Ga2AlP3 [P3m1], +2.4% uniaxial strain along [1-100], other dimensions held / PBEsol / energy relative to the unstrained cell: 5.721 meV/atom / uniaxial stress, positive in tension: 3.708 GPa
In2GaP2Sb [P3m1, No. 156], [0001]–[11-20] shear strain: +1.5% / PET-MAD-S 1.6+D3(BJ) (machine-learned potential) / energy relative to the unstrained cell: 0.377 meV/atom / shear stress: 0.344 GPa
LiTl2Bi3Se6 [C2/m, No. 12], -1.5% biaxial strain parallel to (010) / PBE / energy relative to the unstrained cell: 2.913 meV/atom / mean in-plane stress, positive in tension: -1.055 GPa
Mn3Sn [P6_3/mmc, No. 194], -0.5% biaxial strain parallel to (0001) / MACE-MPA-0 (machine-learned potential) / energy relative to the unstrained cell: 0.429 meV/atom / mean in-plane stress, positive in tension: -1.067 GPa
hcp Tm [P6_3/mmc, No. 194], -3% biaxial strain parallel to (0001) / CHGNet 0.3.0 (machine-learned potential) / energy relative to the unstrained cell: 11.78 meV/atom / mean in-plane stress, positive in tension: -2.309 GPa
FePtPdNi [Pmmm], +2.4% biaxial strain in the (010) plane / PET-OMat-S (machine-learned potential) / energy relative to the unstrained cell: 9.945 meV/atom / mean in-plane stress, positive in tension: 4.673 GPa
MgZn3Se2Te2 [P3m1], +2.4% biaxial strain in the (0001) plane / PET-OMat-S (machine-learned potential) / energy relative to the unstrained cell: 8.404 meV/atom / mean in-plane stress, positive in tension: 1.958 GPa
NaLiV2Se4 [P2/m], +0.75% uniaxial strain along [001] / MACE-MPA-0 (machine-learned potential) / energy relative to the unstrained cell: 0.182 meV/atom / uniaxial stress, positive in tension: 0.388 GPa